Computed values

formula, case, theory, remark, segregation energy relative to dopants at the film center (negative when segregation is favored) [eV per N]
"slab model of the monoclinic HfO₂ (1̄11) surface (P21/c, free-standing, 6 cation layers)", "bare, doped with 2 N for O and 1 O vacancy per 44 Å² cell, dopants in the outermost cation layer", one-shot HSE06 on r2SCAN+rVV10 orbitals and geometries, the same calculation in r2SCAN+rVV10 missed its lab check, -0.490